When Pd₃PtCu (#11) is calculated with DFT (r2SCAN), the ħω_p is 3.69 eV, the root-mean-square Fermi velocity is 2.71 ×10⁵ m/s, the resistivity–mean free path product (ρλ) is 12.9 ×10⁻¹⁶ Ω m², the ħω_p,min is 3.29 eV, the largest principal plasma frequency is 4.13 eV and the resistivity scaling figure of merit ρλ for the best axis is 9.76 ×10⁻¹⁶ Ω m².
When NbPtZn (#71) is calculated with DFT (r2SCAN), the ħω_p is 4.27 eV, the root-mean-square Fermi velocity is 5.72 ×10⁵ m/s, the resistivity–mean free path product (ρλ) is 16.5 ×10⁻¹⁶ Ω m², the ħω_p,min is 3.07 eV, the largest principal plasma frequency is 5.93 eV and the resistivity scaling figure of merit ρλ for the best axis is 9.34 ×10⁻¹⁶ Ω m².
We ran DFT (r2SCAN) on V₆MoRu₅ (#65) and found that its ħω_p is 4.93 eV, its root-mean-square Fermi velocity is 3.75 ×10⁵ m/s, its resistivity–mean free path product (ρλ) is 8.37 ×10⁻¹⁶ Ω m², its ħω_p,min is 4.72 eV, its largest principal plasma frequency is 5.06 eV and its resistivity scaling figure of merit ρλ for the best axis is 7.95 ×10⁻¹⁶ Ω m².
When La2Au3Ge (Fmmm) is calculated with DFT (r2SCAN), the ħω_p is 2.91 eV, the root-mean-square Fermi velocity is 3.71 ×10⁵ m/s, the resistivity–mean free path product (ρλ) is 25.5 ×10⁻¹⁶ Ω m², the ħω_p,min is 2.49 eV, the largest principal plasma frequency is 3.14 eV and the resistivity scaling figure of merit ρλ for the best axis is 24.0 ×10⁻¹⁶ Ω m².
We ran DFT (r2SCAN) on Sc₆NiIr₅ (#65) and found that its ħω_p is 3.15 eV, its root-mean-square Fermi velocity is 4.43 ×10⁵ m/s, its resistivity–mean free path product (ρλ) is 23.4 ×10⁻¹⁶ Ω m², its ħω_p,min is 2.79 eV, its largest principal plasma frequency is 3.44 eV and its resistivity scaling figure of merit ρλ for the best axis is 20.0 ×10⁻¹⁶ Ω m².
When V₆WAl₂ (#162) is calculated with DFT (r2SCAN), the ħω_p is 2.58 eV, the root-mean-square Fermi velocity is 1.83 ×10⁵ m/s, the resistivity–mean free path product (ρλ) is 14.7 ×10⁻¹⁶ Ω m², the ħω_p,min is 2.27 eV, the largest principal plasma frequency is 3.11 eV and the resistivity scaling figure of merit ρλ for the best axis is 10.7 ×10⁻¹⁶ Ω m².
When MgGa₁₄Sn (#38) is calculated with DFT (r2SCAN), the ħω_p is 5.50 eV, the root-mean-square Fermi velocity is 8.06 ×10⁵ m/s, the resistivity–mean free path product (ρλ) is 14.0 ×10⁻¹⁶ Ω m², the ħω_p,min is 4.87 eV, the largest principal plasma frequency is 6.13 eV and the resistivity scaling figure of merit ρλ for the best axis is 11.8 ×10⁻¹⁶ Ω m².
When Ba₂Pd₄In₃Ga (#115) is calculated with DFT (r2SCAN), the ħω_p is 4.02 eV, the root-mean-square Fermi velocity is 5.22 ×10⁵ m/s, the resistivity–mean free path product (ρλ) is 17.2 ×10⁻¹⁶ Ω m², the ħω_p,min is 2.73 eV, the largest principal plasma frequency is 4.53 eV and the resistivity scaling figure of merit ρλ for the best axis is 13.3 ×10⁻¹⁶ Ω m².
We ran DFT (r2SCAN) on NaEuPt₂P₂ (#194) and found that its ħω_p is 4.64 eV, its root-mean-square Fermi velocity is 4.55 ×10⁵ m/s, its resistivity–mean free path product (ρλ) is 13.9 ×10⁻¹⁶ Ω m², its ħω_p,min is 2.11 eV, its largest principal plasma frequency is 5.49 eV and its resistivity scaling figure of merit ρλ for the best axis is 10.8 ×10⁻¹⁶ Ω m².
When ZrTiPt (#74) is calculated with DFT (r2SCAN), the ħω_p is 2.77 eV, the root-mean-square Fermi velocity is 2.79 ×10⁵ m/s, the resistivity–mean free path product (ρλ) is 18.8 ×10⁻¹⁶ Ω m², the ħω_p,min is 2.62 eV, the largest principal plasma frequency is 2.86 eV and the resistivity scaling figure of merit ρλ for the best axis is 16.9 ×10⁻¹⁶ Ω m².
When Ca3ZnGa3 (C2/m) is calculated with DFT (r2SCAN), the ħω_p is 3.13 eV, the root-mean-square Fermi velocity is 4.27 ×10⁵ m/s, the resistivity–mean free path product (ρλ) is 22.6 ×10⁻¹⁶ Ω m², the ħω_p,min is 2.43 eV, the largest principal plasma frequency is 4.00 eV and the resistivity scaling figure of merit ρλ for the best axis is 14.1 ×10⁻¹⁶ Ω m².
We ran DFT (r2SCAN) on Mg₅IrAg₄ (#123) and found that its ħω_p is 6.72 eV, its root-mean-square Fermi velocity is 10.2 ×10⁵ m/s, its resistivity–mean free path product (ρλ) is 11.7 ×10⁻¹⁶ Ω m², its ħω_p,min is 6.64 eV, its largest principal plasma frequency is 6.75 eV and its resistivity scaling figure of merit ρλ for the best axis is 11.5 ×10⁻¹⁶ Ω m².
When TiCo₄In (#216) is calculated with DFT (r2SCAN), the ħω_p is 3.52 eV, the root-mean-square Fermi velocity is 2.11 ×10⁵ m/s, the resistivity–mean free path product (ρλ) is 8.90 ×10⁻¹⁶ Ω m² and the spin polarization P of the electric current is -2 %.
When Ag₂NiF₆ (#136) is calculated with r2SCAN+U, the ħω_p is 0.25 eV, the root-mean-square Fermi velocity is 1.07 ×10⁵ m/s, the resistivity–mean free path product (ρλ) is 982 ×10⁻¹⁶ Ω m², the ħω_p,min is 0.21 eV, the largest principal plasma frequency is 0.27 eV and the resistivity scaling figure of merit ρλ for the best axis is 936 ×10⁻¹⁶ Ω m².
When Zr₂Fe₂₁B₆ (#225) is calculated with DFT (r2SCAN), the ħω_p is 2.54 eV, the root-mean-square Fermi velocity is 2.33 ×10⁵ m/s, the resistivity–mean free path product (ρλ) is 23.2 ×10⁻¹⁶ Ω m² and the spin polarization P of the electric current is 58 %.
We ran DFT (r2SCAN) on YPdSi3 (P2/m) and found that its ħω_p is 3.82 eV, its root-mean-square Fermi velocity is 6.71 ×10⁵ m/s, its resistivity–mean free path product (ρλ) is 24.1 ×10⁻¹⁶ Ω m², its ħω_p,min is 2.47 eV, its largest principal plasma frequency is 4.59 eV and its resistivity scaling figure of merit ρλ for the best axis is 17.4 ×10⁻¹⁶ Ω m².
We ran DFT (r2SCAN) on Sc₂RhSi₂ (#127) and found that its ħω_p is 3.26 eV, its root-mean-square Fermi velocity is 3.43 ×10⁵ m/s, its resistivity–mean free path product (ρλ) is 16.4 ×10⁻¹⁶ Ω m², its ħω_p,min is 2.83 eV, its largest principal plasma frequency is 3.98 eV and its resistivity scaling figure of merit ρλ for the best axis is 11.0 ×10⁻¹⁶ Ω m².
We ran DFT (r2SCAN) on Zr₃Mn₇Fe₂ (#166) and found that its ħω_p is 2.42 eV, its root-mean-square Fermi velocity is 2.06 ×10⁵ m/s, its resistivity–mean free path product (ρλ) is 19.5 ×10⁻¹⁶ Ω m², its ħω_p,min is 2.23 eV, its largest principal plasma frequency is 2.51 eV and its resistivity scaling figure of merit ρλ for the best axis is 18.5 ×10⁻¹⁶ Ω m².
We ran DFT (r2SCAN) on HfZrZnAl (#119) and found that its ħω_p is 3.98 eV, its root-mean-square Fermi velocity is 3.83 ×10⁵ m/s, its resistivity–mean free path product (ρλ) is 13.1 ×10⁻¹⁶ Ω m², its ħω_p,min is 2.79 eV, its largest principal plasma frequency is 4.46 eV and its resistivity scaling figure of merit ρλ for the best axis is 10.6 ×10⁻¹⁶ Ω m².
We ran DFT (r2SCAN) on ScZr₂Fe (#62) and found that its ħω_p is 1.58 eV, its root-mean-square Fermi velocity is 1.35 ×10⁵ m/s, its resistivity–mean free path product (ρλ) is 29.0 ×10⁻¹⁶ Ω m², its ħω_p,min is 1.37 eV, its largest principal plasma frequency is 1.71 eV and its resistivity scaling figure of merit ρλ for the best axis is 25.3 ×10⁻¹⁶ Ω m².
We ran DFT (r2SCAN) on PaNi₂H₆ (#191) and found that its ħω_p is 2.91 eV, its root-mean-square Fermi velocity is 3.53 ×10⁵ m/s, its resistivity–mean free path product (ρλ) is 23.0 ×10⁻¹⁶ Ω m², its ħω_p,min is 2.55 eV, its largest principal plasma frequency is 3.52 eV and its resistivity scaling figure of merit ρλ for the best axis is 14.0 ×10⁻¹⁶ Ω m².
When Mo₂Ga₂C (#194) is calculated with DFT (r2SCAN), the ħω_p is 3.57 eV, the root-mean-square Fermi velocity is 4.50 ×10⁵ m/s, the resistivity–mean free path product (ρλ) is 18.2 ×10⁻¹⁶ Ω m², the ħω_p,min is 1.48 eV, the largest principal plasma frequency is 4.25 eV and the resistivity scaling figure of merit ρλ for the best axis is 13.2 ×10⁻¹⁶ Ω m².
When Ru₅Ir₇ (#8) is calculated with DFT (r2SCAN), the ħω_p is 7.68 eV, the root-mean-square Fermi velocity is 6.09 ×10⁵ m/s, the resistivity–mean free path product (ρλ) is 5.54 ×10⁻¹⁶ Ω m², the ħω_p,min is 7.37 eV, the largest principal plasma frequency is 8.05 eV and the resistivity scaling figure of merit ρλ for the best axis is 5.19 ×10⁻¹⁶ Ω m².
We ran DFT (r2SCAN) on Pd₆AuGe (#123) and found that its ħω_p is 4.54 eV, its root-mean-square Fermi velocity is 4.08 ×10⁵ m/s, its resistivity–mean free path product (ρλ) is 10.9 ×10⁻¹⁶ Ω m², its ħω_p,min is 4.45 eV, its largest principal plasma frequency is 4.72 eV and its resistivity scaling figure of merit ρλ for the best axis is 9.90 ×10⁻¹⁶ Ω m².